First-principles data

compound, space group, system, functional, remark, result
wurtzite GaN, P63mc, "Ca on Ga's site next to S on N's site, charge +1, spin 1/2, about Cs symmetry", DD-PBE0 on HSE06 geometries, -, total spin population on the Ca atoms 0.04 electrons; total spin population on the Ga atoms -0.02 electrons; total spin population on the N atoms 0.97 electrons; total spin population on the S atoms 0.00 electrons
β-gallium(III) oxide, -, "Ca-on-Ga substitution paired with an O monovacancy, 0 charge state, total spin 1/2, 3-coordinate O site (average O–Ga distance 1.91 Å) and 6-coordinate Ga site (average Ga–O distance 2.00 Å), approximate point group C1", DD-PBE0 on HSE06 geometries, this charge is never the stable one, total spin population on the Ca atoms 0.10 electrons; total spin population on the Ga atoms 0.57 electrons; total spin population on the O atoms 0.33 electrons